Simulation summary

amorphous SiO2 surface with an OH density of 4.1 nm⁻², HfI4 adsorbed on a full inhibitor layer of butylphosphonic acid (bound by BuPO3H2 + OH* → PC4H10O3* + H2O; 3.4 per nm²), less one molecule per cell,, 1.45 nm² supercell
functional: HSE06-D3(BJ)//r2SCAN+rVV10
remark: not checked against measurements; one patch of a glass that a learned potential made; the slab has a lower form
adsorption energy for molecular (undissociated) adsorption, negative if favourable: -2.50 eV